Simulation summary

compound; symmetry; system; theory; remark; defect formation enthalpy ΔHf [eV]
Mn₂SnS₆ (manganese tin sulfide); C2/m; neutral V_S (next to 1 Mn and 2 Sn), 27-atom cell, chemical potentials of the pure elements; rVV10; -; 1.22
InAl₃P₂Sb₂; P3m1; neutral Sb_In, 32-atom cell, chemical potentials of the pure elements; DFT (r2SCAN); -; 2.29
intermetallic Co₃Ni₄Cu; P2/m; neutral Ni_Co (site 1 of 2), 32-atom cell, chemical potentials of the pure elements; hybrid DFT (HSE06); doubtful: it includes the strain energy of another functional's geometry; -0.38
intermetallic Au₄Cu₃In; C2/m; neutral Au_In, 32-atom cell, chemical potentials of the pure elements; TM; doubtful: it includes the strain energy of another functional's geometry; 0.61
CdO (cadmium(II) oxide); I4/m; neutral V_O, supercell of 24 atoms, under cadmium-rich conditions; PET-OMat-S (machine-learned potential); -; 0.58
KPbP (potassium lead phosphide); P6₃mc; neutral K_Pb, 24-atom cell, chemical potentials of the pure elements; DFT (r2SCAN); -; 1.43
Cu₂InO₄ (copper indium oxide); I4₁/a; neutral Heᵢ, 28-atom cell, chemical potentials of the pure elements; r2SCAN+rVV10; doubtful: it includes the strain energy of another functional's geometry; 2.62
Mn₃Sn₂S₂ (manganese tin sulfide); R-3m; neutral V_S, 28-atom cell, chemical potentials of the pure elements; DFT (LDA); doubtful: it includes the strain energy of another functional's geometry; 3.52